Simulation summary

When GePdTe [No. 198] is calculated with r²SCAN, the density of states within about 0.4 eV of the Fermi energy is 0.297 states/eV per atom.
When N-site O (ON) (site 1 of 2) in Mn$_4$N$_3$Zn [No. 194] (x_O = 5.56%) is calculated with r²SCAN, the density of states within about 0.4 eV of the Fermi energy is 0.480 states/eV per atom, the electron spin polarization in an energy window around E$_F$ is 13.90 %, the net spin magnetization integrated over the cell is 87.26 μB and the largest local spin magnetic moment μ$_{spin}$ is 3.575 μB.
When TiNb2Mo3 [P4/mmm] is calculated with r2SCAN+rVV10, the density of states within about 0.4 eV of the Fermi energy is 1.014 states/eV per atom.
We ran HSE06 on C$_{10}$N$_2$O$_3$Zr$_{15}$ [No. 8] (short dopant–dopant distance) and found that its density of states within about 0.4 eV of the Fermi energy is 0.234 states/eV per atom.